## TaSnSe2S2 in Pm, sheet, 1 layer
PBE+D3(BJ) results
formation energy: -0.58 eV per atom